First-principles data

gaseous Cu(nacnac)(CO), name: carbonyl(N,N'-dimethyl-2,4-pentanediiminato)copper by G0W0@ωB97X-D3(BJ)//ωB97X-D3(BJ) (remark: not checked against measurements) -> vertical ionization energy from occupied level 19 (counted from the HOMO, degenerate levels as one) 16.0 eV, vertical ionization energy from occupied level 20 (counted from the HOMO, degenerate levels as one) 16.1 eV, vertical ionization energy from occupied level 21 (counted from the HOMO, degenerate levels as one) 16.2 eV, vertical ionization energy from occupied level 22 (counted from the HOMO, degenerate levels as one) 16.8 eV, vertical ionization energy from occupied level 23 (counted from the HOMO, degenerate levels as one) 18.1 eV, vertical ionization energy from occupied level 24 (counted from the HOMO, degenerate levels as one) 19.4 eV
gaseous CuCp2, name: bis(cyclopentadienyl)copper by G0W0@ωB97X-D3(BJ)//ωB97X-D3(BJ) (remark: not checked against measurements) -> vertical ionization energy from occupied level 19 (counted from the HOMO, degenerate levels as one) 13.5 eV, vertical ionization energy from occupied level 20 (counted from the HOMO, degenerate levels as one) 13.5 eV, vertical ionization energy from occupied level 21 (counted from the HOMO, degenerate levels as one) 13.6 eV, vertical ionization energy from occupied level 22 (counted from the HOMO, degenerate levels as one) 13.7 eV, vertical ionization energy from occupied level 23 (counted from the HOMO, degenerate levels as one) 13.9 eV, vertical ionization energy from occupied level 24 (counted from the HOMO, degenerate levels as one) 17.2 eV
gaseous GaCl(OEt), name: chloro(ethoxo)gallium by G0W0@ωB97X-D3(BJ)//ωB97X-D3(BJ) (remark: not checked against measurements) -> vertical ionization energy from occupied level 19 (counted from the HOMO, degenerate levels as one) 27.0 eV, vertical ionization energy from occupied level 20 (counted from the HOMO, degenerate levels as one) 27.0 eV, vertical ionization energy from occupied level 21 (counted from the HOMO, degenerate levels as one) 30.7 eV
gaseous InCl2(NMe3), name: dichloro(trimethylamine)indium by G0W0@ωB97X-D3(BJ)//ωB97X-D3(BJ) (remark: not checked against measurements) -> vertical ionization energy from occupied level 19 (counted from the HOMO, degenerate levels as one) 24.1 eV, vertical ionization energy from occupied level 20 (counted from the HOMO, degenerate levels as one) 24.6 eV, vertical ionization energy from occupied level 21 (counted from the HOMO, degenerate levels as one) 24.6 eV, vertical ionization energy from occupied level 22 (counted from the HOMO, degenerate levels as one) 24.6 eV, vertical ionization energy from occupied level 23 (counted from the HOMO, degenerate levels as one) 24.7 eV, vertical ionization energy from occupied level 24 (counted from the HOMO, degenerate levels as one) 24.7 eV
gaseous Ru(dmpd), name: (2,4-dimethylpentadienyl)ruthenium by G0W0@ωB97X-D3(BJ)//ωB97X-D3(BJ) (remark: not checked against measurements) -> vertical ionization energy from occupied level 19 (counted from the HOMO, degenerate levels as one) 16.9 eV, vertical ionization energy from occupied level 20 (counted from the HOMO, degenerate levels as one) 18.5 eV, vertical ionization energy from occupied level 21 (counted from the HOMO, degenerate levels as one) 21.6 eV, vertical ionization energy from occupied level 22 (counted from the HOMO, degenerate levels as one) 22.3 eV, vertical ionization energy from occupied level 23 (counted from the HOMO, degenerate levels as one) 24.4 eV, vertical ionization energy from occupied level 24 (counted from the HOMO, degenerate levels as one) 25.7 eV
gaseous MoCpCl(CO)3, name: tricarbonylchloro(cyclopentadienyl)molybdenum by G0W0@ωB97X-D3(BJ)//ωB97X-D3(BJ) (remark: not checked against measurements) -> vertical ionization energy from occupied level 19 (counted from the HOMO, degenerate levels as one) 19.0 eV, vertical ionization energy from occupied level 20 (counted from the HOMO, degenerate levels as one) 19.1 eV, vertical ionization energy from occupied level 21 (counted from the HOMO, degenerate levels as one) 22.9 eV, vertical ionization energy from occupied level 22 (counted from the HOMO, degenerate levels as one) 23.4 eV, vertical ionization energy from occupied level 23 (counted from the HOMO, degenerate levels as one) 23.5 eV, vertical ionization energy from occupied level 24 (counted from the HOMO, degenerate levels as one) 27.9 eV